Q: What does PW91 give for RuCoNiGe6 in Imm2?
A: The average DOS within approximately ±0.2 eV of the Fermi level is 0.435 states/eV per atom.

Q: What does PBEsol give for a 2D sheet of S3SiZn?
A: The average DOS within approximately ±0.2 eV of the Fermi level is 0.222 states/eV per atom.

Task: estimate the PBE result for the iridium platinum nickel silicide IrPtNi2Si4 in Pm ((100) plane strained biaxially by +2%).
Answer: average DOS within approximately ±0.2 eV of the Fermi level 0.315 states/eV per atom, E_strained − E_unstrained 9.206 meV atom⁻¹ and average in-plane stress (tensile positive) 5.149 GPa

Q: What does PBE give for Cd3STe2 in P-3m1?
A: The average DOS within approximately ±0.2 eV of the Fermi level is 0.297 states/eV per atom.

Task: estimate the LDA result for intermetallic CoAg in P3m1 (-1.5% (0001) biaxial strain, out-of-plane dimension fixed).
Answer: average DOS within approximately ±0.2 eV of the Fermi level 0.613 states/eV per atom, Fermi-surface average of v_F 4.535 10⁵ m/s, spin polarisation in the vicinity of the Fermi level -47.75 % and highest spin moment of any atom 1.623 μB

Task: estimate the PBE+D3 result for La3PbN in Pm-3m (at 1 GPa).
Answer: average DOS within approximately ±0.2 eV of the Fermi level 0.676 states/eV per atom

Task: estimate the PBEsol result for CoGe2Ni3Si2 in Pm ((001) plane strained biaxially by +4.5%).
Answer: average DOS within approximately ±0.2 eV of the Fermi level 0.350 states/eV per atom, E_strained − E_unstrained 38.97 meV atom⁻¹ and average in-plane stress (tensile positive) 9.923 GPa

Task: estimate the LDA result for SnGe in I-4m2 (+0.5% biaxial strain in the (110) plane).
Answer: average DOS within approximately ±0.2 eV of the Fermi level 0.415 states/eV per atom, Fermi-surface average of v_F 12.87 10⁵ m/s, E_strained − E_unstrained 0.535 meV atom⁻¹ and average in-plane stress (tensile positive) 0.681 GPa

Task: estimate the PBE result for CuSbSe2 in R-3m.
Answer: average DOS within approximately ±0.2 eV of the Fermi level 0.237 states/eV per atom and Fermi-surface average of v_F 6.288 10⁵ m/s

Q: What does revPBE give for PtS2Se2Ta in P-3m1?
A: The average DOS within approximately ±0.2 eV of the Fermi level is 0.338 states/eV per atom.

Task: estimate the r²SCAN result for the yttrium chromium germanide YCrGe3 in P6_3/mmc (opposite spins on successive (0001) layers).
Answer: average DOS within approximately ±0.2 eV of the Fermi level 0.509 states/eV per atom and highest spin moment of any atom 2.429 μB

Task: estimate the PBEsol result for the cobalt nickel silicide CoNi3Si4 in R3 (+2% uniaxial deformation along [0001], cell otherwise fixed).
Answer: average DOS within approximately ±0.2 eV of the Fermi level 0.299 states/eV per atom, E_strained − E_unstrained 4.402 meV atom⁻¹ and uniaxial stress σ (positive in tension) 6.213 GPa